DFT results

Compound, System, Theory, Remark, Result
V_O with added F near the a-HfO2/a-In2O3 interface, 1.0 Å into the a-HfO2 from interface 1, r²SCAN, one site in one model; a lower structure may be missing; not checked against measurements, binding energy (positive if bound) relative to interstitial F 5.1 Å into the amorphous HfO2 (Fermi level at the VBM of amorphous In2O3) 2.51 eV; binding energy (positive if bound) relative to interstitial F 5.1 Å into the amorphous HfO2 (Fermi level at mid-gap of amorphous In2O3) 2.51 eV; binding energy (positive if bound) relative to interstitial F 5.1 Å into the amorphous HfO2 (Fermi level at the CBM of amorphous In2O3) 2.51 eV
an O vacancy with added F near the interface of amorphous HfO2 on monolayer MoS2, 1.1 Å into the amorphous HfO2 from interface 1, r2SCAN+rVV10, one site in one model; the defect moves or rebonds away from this site; a lower structure may be missing; not checked against measurements, binding energy (positive if bound) relative to interstitial F 5.1 Å into the amorphous HfO2 (Fermi level at the VBM of monolayer MoS2) 1.84 eV; binding energy (positive if bound) relative to interstitial F 5.1 Å into the amorphous HfO2 (Fermi level at mid-gap of monolayer MoS2) 1.84 eV; binding energy (positive if bound) relative to interstitial F 5.1 Å into the amorphous HfO2 (Fermi level at the CBM of monolayer MoS2) 1.84 eV